Computed values

LAK on r2SCAN geometries run on a-In–Ga–Zn–O with cation ratio In:Ga:Zn = 4:2:3, Zn atom (bonded to 5 O at 1.96 to 2.47 Å), defect-free, quenched sample 6 (remark: such values missed their lab check; a learned potential made the glass) finished: ⁶⁷Zn quadrupole coupling C_Q (eQV_zz/h) = 13.0 MHz
HSE06 on r2SCAN geometries run on a-In-Zn-O (cation ratio In:Zn = 1:3), Zn atom (neighbours O at 1.90, 1.93 and 2.11 Å; H at 1.55 Å; nearest metal Zn at 2.55 Å; 1.55 Å from the defect) at an O vacancy holding one H (charge -1; as H on metal; the missing O was bonded to 1 In and 3 Zn; nearest metals Zn at 1.5 Å, Zn at 2.0 Å, Zn at 2.1 Å, In at 2.1 Å and In at 3.5 Å) (remark: such values missed their lab check; a learned potential made the glass; it may ionize in a larger cell; metals trap two of the electrons, and in HSE06 such forms are almost never as stable as charge +1; the sign means little, as η is near 1) finished: ⁶⁷Zn quadrupole coupling C_Q (eQV_zz/h) = -29.5 MHz, asymmetry parameter η of the electric field gradient tensor = 0.85
LAK on r2SCAN geometries run on amorphous InGaZnO4 (cooled at 270 K/ps), Zn atom (neighbours O at 1.93, 1.96, 2.17 and 2.38 Å; H at 1.66 Å; nearest metal In at 2.65 Å; 1.66 Å from the defect) at an O vacancy holding one H (charge -1; as H on metal; the missing O was bonded to 1 In, 1 Ga and 1 Zn; nearest metals Zn at 1.6 Å, In at 2.0 Å, Ga at 2.5 Å, Zn at 3.1 Å and Zn at 3.5 Å) (remark: such values missed their lab check; a learned potential made the glass; it may ionize in a larger cell; metals trap two of the electrons, and in HSE06 such forms are almost never as stable as charge +1; includes a lasting rearrangement of the glass) finished: ⁶⁷Zn quadrupole coupling C_Q (eQV_zz/h) = 44.7 MHz, asymmetry parameter η of the electric field gradient tensor = 0.36
LAK on r2SCAN geometries run on a-In–Ga–Zn–O with cation ratio In:Ga:Zn = 2:2:1, Zn atom (bonded to 5 O at 1.97 to 2.24 Å), defect-free, quenched sample 5 (remark: such values missed their lab check; a learned potential made the glass) finished: ⁶⁷Zn quadrupole coupling C_Q (eQV_zz/h) = -13.0 MHz
r²SCAN run on a-In–Ga–Zn–O with cation ratio In:Ga:Zn = 1:3:2, Zn atom (bonded to 4 O; 3.38 Å from the defect) at an O vacancy holding one H (charge +1; as H on metal; the missing O was bonded to 1 In, 1 Ga and 1 Zn; nearest metals Zn at 1.7 Å, Ga at 2.0 Å, In at 2.6 Å, Ga at 3.1 Å and Ga at 3.2 Å) (remark: such values missed their lab check; a learned potential made the glass) finished: ⁶⁷Zn quadrupole coupling C_Q (eQV_zz/h) = 12.3 MHz, asymmetry parameter η of the electric field gradient tensor = 0.48
r2SCAN with semicore states run on a-In–Ga–Zn–O with cation ratio In:Ga:Zn = 2:1:2, Zn atom (bonded to 4 O at 1.95 to 2.20 Å), defect-free, quenched sample 3 (remark: such values missed their lab check; a learned potential made the glass) finished: ⁶⁷Zn quadrupole coupling C_Q (eQV_zz/h) = 28.9 MHz
HSE06 on r2SCAN geometries run on a-In-Zn-O (cation ratio In:Zn = 1:2), Zn atom (bonded to 4 O; 2.34 Å from the defect) at interstitial H (charge -1; as a hydroxyl; nearest metals Zn at 2.3 Å, Zn at 2.6 Å, Zn at 2.6 Å, Zn at 2.6 Å and Zn at 2.7 Å) (remark: such values missed their lab check; a learned potential made the glass; it may ionize in a larger cell; metals trap two of the electrons, and in HSE06 such forms are almost never as stable as charge +1) finished: ⁶⁷Zn quadrupole coupling C_Q (eQV_zz/h) = -19.5 MHz
HSE06 on r2SCAN geometries run on a-In–Ga–Zn–O with cation ratio In:Ga:Zn = 5:1:6, Zn atom (bonded to 4 O; 3.07 Å from the defect) at an O vacancy holding one H (charge -1; as H on metal; the missing O was bonded to 2 In and 2 Zn; nearest metals Zn at 1.9 Å, In at 2.1 Å, In at 2.1 Å, Zn at 2.5 Å and In at 3.2 Å) (remark: such values missed their lab check; a learned potential made the glass; it may ionize in a larger cell; metals trap two of the electrons, and in HSE06 such forms are almost never as stable as charge +1) finished: ⁶⁷Zn quadrupole coupling C_Q (eQV_zz/h) = 9.8 MHz
HSE06 on r2SCAN geometries run on a-Ga-Zn-O (cation ratio Ga:Zn = 1:5), Zn atom (bonded to 3 O and 1 H; to 4 O without the defect; 1.77 Å from the defect) at an O vacancy holding two H (charge 0; as two H on metals; the missing O was bonded to 2 Ga and 1 Zn; nearest metals Ga at 1.7 Å, Zn at 1.9 Å, Ga at 2.9 Å, Zn at 3.4 Å and Zn at 3.6 Å) (remark: such values missed their lab check; a learned potential made the glass; includes a lasting rearrangement of the glass) finished: ⁶⁷Zn quadrupole coupling C_Q (eQV_zz/h) = 25.1 MHz
HSE06 on r2SCAN geometries run on a-In–Ga–Zn–O with cation ratio In:Ga:Zn = 1:3:6, Zn atom (bonded to 4 O and 1 H; to 4 O without the defect; 2.22 Å from the defect) at an O vacancy holding one H (charge -1; as H on metal; the missing O was bonded to 2 Ga and 2 Zn; nearest metals Ga at 1.3 Å, Zn at 1.8 Å, Zn at 2.0 Å, Zn at 3.1 Å and Ga at 3.6 Å) (remark: such values missed their lab check; a learned potential made the glass; metals trap two of the electrons, and in HSE06 such forms are almost never as stable as charge +1; includes a lasting rearrangement of the glass) finished: ⁶⁷Zn quadrupole coupling C_Q (eQV_zz/h) = 22.1 MHz
HSE06 on r2SCAN geometries run on a-In–Ga–Zn–O with cation ratio In:Ga:Zn = 1:2:1, Zn atom (neighbours O at 1.92, 1.94 and 2.01 Å; H at 1.67 Å; nearest metal Zn at 2.98 Å; 1.67 Å from the defect) at interstitial H (charge -1; as H on metal; nearest metals Zn at 1.7 Å, Ga at 1.9 Å, Zn at 2.6 Å, Ga at 2.9 Å and In at 3.0 Å) (remark: such values missed their lab check; a learned potential made the glass; usually not the lowest form at this charge; includes a lasting rearrangement of the glass; the sign means little, as η is near 1) finished: ⁶⁷Zn quadrupole coupling C_Q (eQV_zz/h) = 19.1 MHz, asymmetry parameter η of the electric field gradient tensor = 0.92
r²SCAN run on amorphous In-Ga-Zn oxide (In:Ga:Zn = 1:1:2), Zn atom (neighbours O at 1.91, 1.96 and 1.99 Å; H at 1.69 Å; nearest metal Zn at 2.87 Å; 1.69 Å from the defect) at interstitial H (charge -1; as H on metal; nearest metals Zn at 1.7 Å, Zn at 1.7 Å, Zn at 2.7 Å, In at 2.9 Å and Zn at 3.0 Å) (remark: such values missed their lab check; a learned potential made the glass; usually not the lowest form at this charge) finished: ⁶⁷Zn quadrupole coupling C_Q (eQV_zz/h) = -16.9 MHz, asymmetry parameter η of the electric field gradient tensor = 0.52
LAK on r2SCAN geometries run on amorphous In-Ga-Zn oxide (In:Ga:Zn = 5:1:3), Zn atom (bonded to 4 O; to 5 O without the defect; 3.29 Å from the defect) at interstitial H (charge -1; as a hydroxyl; nearest metals Ga at 2.4 Å, Ga at 2.6 Å, Zn at 2.6 Å, In at 2.7 Å and In at 2.8 Å) (remark: such values missed their lab check; a learned potential made the glass; it may ionize in a larger cell; metals trap two of the electrons, and in HSE06 such forms are almost never as stable as charge +1; includes a lasting rearrangement of the glass) finished: ⁶⁷Zn quadrupole coupling C_Q (eQV_zz/h) = -15.4 MHz
r²SCAN run on amorphous Ga-Zn oxide (Ga:Zn = 1:1), Zn atom (bonded to 4 O at 1.93 to 2.04 Å), defect-free, quenched sample 2 (remark: such values missed their lab check; a learned potential made the glass) finished: ⁶⁷Zn quadrupole coupling C_Q (eQV_zz/h) = 13.2 MHz, asymmetry parameter η of the electric field gradient tensor = 0.40
LAK on r2SCAN geometries run on a-In–Ga–Zn–O with cation ratio In:Ga:Zn = 1:1:4, Zn atom (bonded to 4 O at 1.95 to 2.08 Å), defect-free, quenched sample 1 (remark: such values missed their lab check; a learned potential made the glass) finished: ⁶⁷Zn quadrupole coupling C_Q (eQV_zz/h) = 20.0 MHz
LAK on r2SCAN geometries run on a-In-Zn-O (cation ratio In:Zn = 2:1), Zn atom (bonded to 4 O at 1.88 to 2.05 Å), defect-free, quenched sample 1 (remark: such values missed their lab check; a learned potential made the glass; the sign means little, as η is near 1) finished: ⁶⁷Zn quadrupole coupling C_Q (eQV_zz/h) = 21.0 MHz
r²SCAN run on a-In–Ga–Zn–O with cation ratio In:Ga:Zn = 3:2:1, Zn atom (bonded to 5 O at 2.01 to 2.18 Å), defect-free, quenched sample 2 (remark: such values missed their lab check; a learned potential made the glass) finished: ⁶⁷Zn quadrupole coupling C_Q (eQV_zz/h) = 17.2 MHz, asymmetry parameter η of the electric field gradient tensor = 0.84
LAK on r2SCAN geometries run on a-In–Ga–Zn–O with cation ratio In:Ga:Zn = 2:1:1, Zn atom (bonded to 4 O at 1.89 to 2.16 Å), defect-free, quenched sample 1 (remark: such values missed their lab check; a learned potential made the glass) finished: ⁶⁷Zn quadrupole coupling C_Q (eQV_zz/h) = 49.0 MHz
r2SCAN with semicore states run on a-In-Zn-O (cation ratio In:Zn = 1:5), Zn atom (bonded to 4 O at 1.94 to 2.04 Å), defect-free, quenched sample 2 (remark: such values missed their lab check; a learned potential made the glass) finished: ⁶⁷Zn quadrupole coupling C_Q (eQV_zz/h) = -17.9 MHz
LAK on r2SCAN geometries run on amorphous In-Ga-Zn oxide (In:Ga:Zn = 3:1:2), Zn atom (bonded to 4 O; 3.67 Å from the defect) at interstitial H (charge -1; as a hydroxyl; nearest metals Zn at 2.4 Å, Zn at 2.4 Å, Zn at 2.5 Å, In at 2.8 Å and In at 2.9 Å) (remark: such values missed their lab check; a learned potential made the glass; metals trap two of the electrons, and in HSE06 such forms are almost never as stable as charge +1; the sign means little, as η is near 1) finished: ⁶⁷Zn quadrupole coupling C_Q (eQV_zz/h) = -9.0 MHz
LAK on r2SCAN geometries run on amorphous In-Zn oxide (In:Zn = 1:1), Zn atom (bonded to 4 O at 1.90 to 2.03 Å), defect-free, quenched sample 1 (remark: such values missed their lab check; a learned potential made the glass) finished: ⁶⁷Zn quadrupole coupling C_Q (eQV_zz/h) = -22.0 MHz
r2SCAN with semicore states run on amorphous Ga-Zn oxide (Ga:Zn = 5:1), Zn atom (bonded to 4 O at 1.86 to 2.06 Å), defect-free, quenched sample 2 (remark: such values missed their lab check; a learned potential made the glass) finished: ⁶⁷Zn quadrupole coupling C_Q (eQV_zz/h) = 24.6 MHz